crystal; space group; method; result
YNiSn4; Cmmm; DFT (r2SCAN); "unscreened free-carrier plasma energy ħω_p 4.16 eV; lowest of the three principal unscreened plasma energies 2.34 eV; first (lowest) plasmon energy 14.19 eV; −Re(ε)/Im(ε) at a wavelength of 633 nm 0.24; α_s (opaque sample) 36 %; light transmittance τ_v of a 10 nm layer 20 %"
TaV5; P6_3/mmc; DFT (r2SCAN); "unscreened free-carrier plasma energy ħω_p 2.45 eV; lowest of the three principal unscreened plasma energies 2.21 eV; first (lowest) plasmon energy 20.77 eV; α_s (opaque sample) 37 %; light transmittance τ_v of a 10 nm layer 11 %; energy width ΔE of the hyperbolic window 0.00 eV"
Ni3Pt4Al; I4/mmm; DFT (r2SCAN); "unscreened free-carrier plasma energy ħω_p 4.74 eV; lowest of the three principal unscreened plasma energies 4.09 eV; −Re(ε)/Im(ε) at a wavelength of 633 nm 0.41; α_s (opaque sample) 32 %; light transmittance τ_v of a 10 nm layer 20 %; energy width ΔE of the hyperbolic window 0.00 eV"
ZrRhPtIn; F-43m; DFT (r2SCAN); "unscreened free-carrier plasma energy ħω_p 4.75 eV; first (lowest) plasmon energy 12.93 eV; α_s (opaque sample) 46 %; light transmittance τ_v of a 10 nm layer 33 %; interband ε_2 averaged over 800–2500 nm 30"
LaCu2Sn; Pmmn; DFT (r2SCAN); "unscreened free-carrier plasma energy ħω_p 4.06 eV; lowest of the three principal unscreened plasma energies 2.81 eV; first (lowest) plasmon energy 12.62 eV; −Re(ε)/Im(ε) at a wavelength of 633 nm 0.12; α_s (opaque sample) 44 %; light transmittance τ_v of a 10 nm layer 34 %"
Pt2RhGa; P4/mmm; DFT (r2SCAN); "unscreened free-carrier plasma energy ħω_p 5.67 eV; lowest of the three principal unscreened plasma energies 5.11 eV; first (lowest) plasmon energy 21.30 eV; α_s (opaque sample) 38 %; light transmittance τ_v of a 10 nm layer 16 %; energy width ΔE of the hyperbolic window 0.00 eV"
LaYAgGa; F-43m; DFT (r2SCAN); "unscreened free-carrier plasma energy ħω_p 2.21 eV; first (lowest) plasmon energy 12.03 eV; α_s (opaque sample) 44 %; light transmittance τ_v of a 10 nm layer 26 %; interband ε_2 averaged over 800–2500 nm 37"
Zr5Zn; Cmmm; DFT (r2SCAN); "unscreened free-carrier plasma energy ħω_p 3.00 eV; lowest of the three principal unscreened plasma energies 2.85 eV; first (lowest) plasmon energy 15.83 eV; −Re(ε)/Im(ε) at a wavelength of 633 nm 0.30; α_s (opaque sample) 36 %; light transmittance τ_v of a 10 nm layer 21 %"